HfTiN (space group C2/m), (001) surface, 9.7 Å film / DFT-HSE06 / calculated band-gap energy 0.00 eV
Zr4SnPN2 (space group P-6m2) / HSE12s / calculated band-gap energy 0.00 eV
YFeGe2 (space group R-3m) / v2-sregTM (remark: not the ground state) / calculated band-gap energy 0.00 eV
Co7Ga3 (010) surface (space group C2/m), 6.0 Å film / DFT-HSE06 / calculated band-gap energy 0.00 eV
CsZnInP2 (space group C2/m) / DFT-HSE06 / calculated band-gap energy 1.59 eV
Co2Pt7 (space group Fmmm) / DFT-HSE06 / calculated band-gap energy 0.00 eV
LaBiTe (100) surface (space group Pnma), 12.0 Å film / DFT-HSE06 / calculated band-gap energy 0.00 eV
Zr3Au2In (101) surface (space group P4/mmm), 12.0 Å film / HSEsol / calculated band-gap energy 0.00 eV
V4WRu (100) surface (space group Cmmm), 10.5 Å film / DFT-HSE06 / calculated band-gap energy 0.00 eV
ordered KInAs0.25P0.75 (space group P1) / DFT (LDA) / calculated band-gap energy 0.42 eV
ScBr2I (space group C2/m), two-dimensional (2D) nanosheet, 2 layers / HISS / calculated band-gap energy 4.30 eV
SnPb5SeTe3S2 (space group Pm) / DFT-PBEsol (remark: doubtful: the gap is so narrow that the bands may be crossed or inverted) / calculated band-gap energy 0.14 eV
LiLaSn2 (001) surface (space group Cmcm), 11.3 Å film / HSE03 / calculated band-gap energy 0.00 eV
Ba2SrPd (010) surface (space group Immm), 12.1 Å film / DFT-r2SCAN / calculated band-gap energy 0.00 eV
ZrPtSi2 (001) surface (space group Cmcm), 3.9 Å film / DFT-HSE06 / calculated band-gap energy 0.00 eV
Sn3Se2S4 (space group P-1) / HSE06@PBE / calculated band-gap energy 1.81 eV